Computed values

Crystal	Space group	Theory	E_f [eV per atom]
Rb3Tl3PuBr8	R-3m	r2SCAN+U	-1.6
tetragonal NiRuAl2	P4/mmm	r²SCAN	-0.7
tetragonal Sc12TiIn3	P4/mmm	r²SCAN	-0.2
tetragonal Lu2Fe3Si5	P4/mnc	r²SCAN	-0.6